Q: What does OFR2 give for rock salt TiN [Fm-3m]?
A: The net magnetic moment is 0.00 μB/atom.